compound & symmetry & method & result \\
\hline
Ga2SbAs3 & Cm & r2SCAN+rVV10 & computed VBM–CBM gap 0.00 eV \\
Ba3Ta4TcO15 & P4/mbm & DFT-HSE06 & computed min. direct gap 2.74 eV \\
rhombohedral C$_{3}$Cr$_{4}$Nb & R$\bar{3}$m & DFT-r2SCAN & volume per atom 11.2 Å3/atom \\
trigonal LiMgN$_{8}$Sc$_{5}$V$_{2}$ & P3m1 & DFT-r2SCAN & magnetization M 0.12 μB/atom \\